[r²SCAN + T-matrix and Boltzmann transport] ZnInGaO4 (R3m), Fe on Zn's site, ordered model, charge +2, 4 unpaired electrons, no free-carrier scattering, 1e20 defects/cm³ (remark: this method missed its lab check on dopants that give free carriers; the defect's scattering is probably a little low; leaves out scattering by the defect's spin or reorientation; the real, disordered material conducts heat much less well): mean inverse phonon lifetime at 0.5 THz from defect-induced force-constant changes alone = 0.022 ns⁻¹, mean inverse phonon lifetime at 1.5 THz from defect-induced force-constant changes alone = 2.8 ns⁻¹
[r²SCAN+rVV10] methylated silica glass (SiCOH) with equal numbers of methyl groups and Si atoms (simulation cell Si₂₂C₂₂O₃₃H₆₆), reaction Si-CH3 + HBr → Si-Br + CH4 of one molecule with one Si-CH3 bond, at one 1.84 Å bond picked as typical, with the attacked Si bonded to O at 1.63, O at 1.63, O at 1.63 and C at 1.84 Å, and the leaving C to 3 H and 1 Si at angles of 111°, 111° and 111° to the bond, with the molecule beside it, before it reacts (remark: the glass is a bond-switching model): Si–C distance (attacked atom to leaving atom) = 1.84 Å, internuclear distance r between the attacked silicon and the bromine of the attacking molecule = 4.06 Å, Br(molecule)–H(transferred) distance = 1.46 Å, distance between the leaving C and the transferred H = 4.41 Å
[HSE06 ΔSCF on r²SCAN+rVV10 geometries] pristine monoclinic HfO₂(001), F atom (bonded to Mo; F-Mo 1.84 Å) of intact adsorbed MoF6, surface concentration Γ = 0.95 nm⁻² (remark: its lab check passed, but had no case like this; the surface is metastable, as it has a lower form; partly dissociated, with a bond stretched by over 18%; at best metastable, as a reacted form is lower; a bond of the surface opens; less sure, as electrons probably drifted into a level that the hole pulls down): F 1s BE (vs. E_vac of the adsorbate-free surface, one-point calibration to experiment) = 690.69 eV
[LAK on r²SCAN+rVV10 geometries] 2H-WSe2 (P63/mmc) with Zr on 4.17% of the W sites (6.7×10²⁰ cm⁻³), bulk layered crystal, periodic array of neutral dopants, at the undoped r2SCAN+rVV10 lattice, no spin-orbit coupling (remark: not checked against measurements; the sampled k-points may miss some valleys): Fermi level position below the valence band maximum of the undoped host at the same hole concentration with a jellium background = 0.406 eV
[RPBE] Mn diffusion along the Σ3(112)[11̄0] symmetric tilt GB in bcc Mo (remark: the same calculation in r2SCAN missed its lab check): ΔE for moving the solute from its most stable bulk Mo site to the segregation site (negative = downhill) = -0.11 eV
[HSE06] Ga1 N1, Os_{Ga} center, charge 0, spin 1/2, about Cs symmetry, nucleus: Os with 4 N at 1.98 to 2.07 Å, part of the defect and with the most spin (remark: transition-metal guests' couplings missed their lab check; much of the isotropic part may be the PAW potential's error; the PAW potential made test molecules' isotropic parts too large; the orbital term is left out, and may be large; the isotropic part lacks core polarization; in a test radical the isotropic part was over 25% off the all-electron value): isotropic hyperfine interaction constant for the osmium-189 nucleus = 11.4 MHz
[r²SCAN ΔSCF on r²SCAN+rVV10 geometries] clean β-Ga₂O₃(010) slab, surface Ga atom (bonded to 3 O, and to N of the adsorbate; 0.2 Å below the adsorbate-free surface's top heavy atom; one of 3 alike) beside intact adsorbed HfCp(NMe2)3, surface concentration Γ = 0.73 nm⁻² (remark: its lab check passed, but had no case like this; the surface is metastable, as it has a lower form; partly dissociated, with a bond stretched by over 18%; its calibration, in a metal, may not carry over; a bond of the surface opens): Ga 2p3/2 BE (vs. E_vac of the adsorbate-free surface, one-point calibration to experiment) = 1122.99 eV
[r²SCAN+rVV10] bare (0001)-oriented Ru, band of the antisymmetric Ru-O stretch of O bonded to C and three Ru (mixed with the skeletal bend at Ru bonded to O and 9 Ru; 2 modes per cell) at the reacting site before the step OMe* → O* + CH3* (earlier: OMe is adsorbed alone), 1.0 nm² surface cell (remark: such values missed their lab check in r2SCAN+rVV10): intensity-weighted mean harmonic frequency = 333 1/cm, harmonic wavenumber after deuteration (H → D) = 320 1/cm
[r²SCAN] an extra Ir atom in amorphous SiOₓ with x = 1.5, Fermi level at mid-gap (remark: not checked against measurements; the glass is a bond-switching model; no lower charge was tried): lowest-energy charge state = 0.00 e
[DD-RSH-CAM] ordered Hf₀.₅Zr₀.₅O₂ (P2₁, monoclinic), Be_{Hf} center, ordered alloy: charge-state transition level (2−/0) referenced to the VBM = 2.25 eV, charge-state transition level (2−/0) under the CBM = 4.47 eV
[PBE0-D3(BJ)//ωB97X-D3(BJ)] gas-phase conversion of Si(CH₃)₄ to Si(CH₃)₃(NHNH₂) via protonolysis by N₂H₄ with release of CH₄: ΔH of reaction at 298 K = -56.6 kJ/mol
[r²SCAN on r²SCAN+rVV10 geometries] hydroxylated (1̄11) face of monoclinic-phase ZrO₂ bearing 4.5 bridging OH groups per square nanometer, surface O atom (bonded to Zr, and to Zr of the adsorbate; 0.6 Å above the adsorbate-free surface's top heavy atom) beside the adsorbed product of the step O-H* + O-Zr(NMe2)3* → (O)2Zr(NMe2)2* + HNMe2 (earlier: Zr(NMe2)4 binds at O-H and loses NMe2 as HNMe2), surface concentration Γ = 0.75 nm⁻² (remark: the product may have lower forms): net Bader charge of the oxygen atom in the ground state = -1.23 e, Bader atomic charge q(O) in the core-hole final state, hole charge counted = -0.76 e
[LAK on r²SCAN geometries] a-InGaO (In:Ga = 3:1), O atom (bonded to 2 In and 1 Ga; 2.84 Å from the defect) at an O vacancy holding one H (charge +1; as H on metal; the missing O was bonded to 2 In and 2 Ga; nearest metals Ga at 1.9 Å, In at 2.3 Å, Ga at 2.4 Å, In at 2.5 Å and Ga at 3.4 Å) (remark: such values missed their lab check; a learned potential made the glass; the structure isn't a minimum in HSE06; includes a lasting rearrangement of the glass): ¹⁷O quadrupole coupling constant (C_Q) = 4.90 MHz
[HSE06] 4H-SiC (P63mc), Cl on C's site next to N on C's site, 4H polytype, charge +1, spin 1/2, on the hexagonal site of C and the hexagonal site of C, about C1 symmetry, nucleus: C with 4 Si at 1.83 to 1.90 Å, 1.83 Å from the atom with the most spin: isotropic HFCC for ¹³C = 26.6 MHz, anisotropic ¹³C HFC A_aniso (A∥ = A_iso + 2A_aniso) = 2.17 MHz, spin density integrated over the atom's Voronoi cell = 0.030 electrons, s-orbital spin population in the atom's PAW sphere = 0.004 electrons, p-orbital spin population in the atom's PAW sphere = 0.006 electrons
[LAK with a full core hole on r²SCAN geometries] a-In–Ga–Zn–O with cation ratio In:Ga:Zn = 1:4:1, O atom (neighbours Ga at 1.81 Å (which has 4 O), Zn at 1.88 Å (4 O), Zn at 2.05 Å (4 O); 2.63 Å from the defect) at an O vacancy (charge +2; the missing O was bonded to 2 In and 1 Ga; nearest metals In at 2.3 Å, Ga at 2.7 Å, In at 2.8 Å, Ga at 3.1 Å and Ga at 3.3 Å) (remark: such values missed their lab check; a learned potential made the glass): O K-edge NEXAFS onset shift referenced to the same atom without the defect = -0.45 eV, centre-of-gravity shift of the O K-edge absorption spectrum with respect to the same atom in the defect-free cell = 0.08 eV
[r²SCAN+rVV10] one V atom on free-standing monolayer 1T-PtS2 with two S vacancies, one in each face and as close as they can be (remark: this method missed its lab check; may not be converged; the empty opening is metastable): E_TS − E_free atom for penetration through the sheet = -4.41 eV, energy relative to bulk V at the transition state for passing through = 0.50 eV